Calculated properties

gas-phase reaction MoH2Cp2 + SiH(NH2)3 → MoH3Cp + Si(NH2)3(cyclo[CHCHCHCHCH]), second reactant: a molecular model of a hydride on nitride; surface modeled: silicon nitride by PBE0-D3(BJ)//ωB97X-D3(BJ) (remark: not checked against measurements; the saddle lies below the separated products; another of the model's groups binds in the highest saddle, which may lie too low) → activation enthalpy at 298 K (from separated reactants, triplet path) 251.0 kJ/mol
tetragonal (P42/nmc) HfO2 with Lu on 6.25% of the cation sites and compensating vacancies on 1.56% of the O sites, clamped to the polar phase's (111) plane at -2% biaxial strain, in its own lowest orientation, one quasi-random Hf30Lu2O63 cell by LDA (remark: the same calculation in r2SCAN+rVV10 missed its lab check; the tetragonal cell is distorted, and is tetragonal only on average) → mean static permittivity (at fixed strain) 35.7, static permittivity normal to the film (at fixed strain, with its fourfold axis at about 55° to the film's normal) 42.3, lowest principal static permittivity (at fixed strain) 20.0, middle principal static permittivity (at fixed strain) 35.1, highest principal static permittivity (at fixed strain) 51.8